Simulation summary

## WMoS$_{2}$Se$_{2}$ (Cm, No. 8)
LDA (VWN) results
conduction-band effective mass: 0.57 m_e

## Al$_{7}$GaTe$_{4}$Se$_{4}$ (R3m, No. 160)
PBE+D3(BJ) results
conduction-band effective mass: 0.27 m_e

## HfZr$_{2}$SnO$_{8}$ (P$\bar{1}$, No. 2)
optB88-vdW results
conduction-band effective mass: 0.56 m_e

## ScInGeSiO7 (P1)
DFT (PBE) results
conduction-band effective mass: 0.44 m_e

## rhombohedral tungsten(IV) sulfide, isolated sheet, 2 layers
DFT (PBEsol) results
remark: doubtful
conduction-band effective mass: 0.66 m_e

## Al$_{2}$TaNbO$_{8}$ (Cm, No. 8)
DFT-LDA results
conduction-band effective mass: 1.35 m_e

## ZrNCl (R-3m), sheet, 3 layers
DFT-LDA results
conduction-band effective mass: 0.58 m_e

## Sr$_{4}$TeSe$_{3}$ (Pm$\bar{3}$m, No. 221)
DFT (PBE) results
conduction-band effective mass: 0.36 m_e

## germanous oxide (P4/nmm, No. 129)
rev-vdW-DF2 results
conduction-band effective mass: 0.34 m_e

## Sr$_{2}$HfZrO$_{6}$ (I4/m, No. 87)
optB88-vdW results
conduction-band effective mass: 0.66 m_e

## K$_{3}$NaSe$_{2}$O$_{6}$ (P$\bar{3}$, No. 147)
DFT (PBEsol) results
conduction-band effective mass: 1.36 m_e

## ScGe$_{2}$SbSe$_{5}$ (P3m1, No. 156), isolated sheet, 1 layer
r2SCAN meta-GGA results
conduction-band effective mass: 0.29 m_e

## HfTi$_{3}$N$_{4}$Cl$_{4}$ (Cmm2, No. 35)
DFT-LDA results
conduction-band effective mass: 0.38 m_e

## sodium orthothioborate (C2/c, No. 15)
r2SCAN meta-GGA results
conduction-band effective mass: 1.60 m_e

## Y$_{2}$Al$_{3}$In$_{3}$N$_{8}$ (Cmm2, No. 35)
DFT (PBE) results
conduction-band effective mass: 0.23 m_e

## NaLiTaNbO$_{6}$ (R3, No. 146)
RPBE results
conduction-band effective mass: 1.43 m_e

## GaAl$_{3}$As$_{4}$ (Cc, No. 9)
PBE+D3(BJ) results
conduction-band effective mass: 0.10 m_e

## Mg$_{2}$CdZnO$_{4}$ (Pm, No. 6)
WC results
conduction-band effective mass: 0.24 m_e

## HfGeSiN4 (P21/m)
DFT (PBE) results
conduction-band effective mass: 0.45 m_e

## In$_{5}$NP$_{3}$As (Imm2, No. 44)
r²SCAN+D3(BJ) results
remark: doubtful: the gap is so narrow that the bands may be inverted
conduction-band effective mass: 0.03 m_e

## NaAg$_{3}$Ta$_{2}$Sb$_{2}$O$_{12}$ (R3, No. 146)
DFT (PBEsol) results
conduction-band effective mass: 0.48 m_e

## Pt$_{2}$Pd$_{2}$Se$_{4}$Te$_{3}$S, isolated sheet
r2SCAN meta-GGA results
conduction-band effective mass: 0.85 m_e

## Y$_{2}$TaNbO$_{8}$ (P2, No. 3)
LAK results
conduction-band effective mass: 3.46 m_e

## Li$_{18}$SbAs$_{5}$ (P$\bar{6}$2m, No. 189)
AM05 results
conduction-band effective mass: 0.28 m_e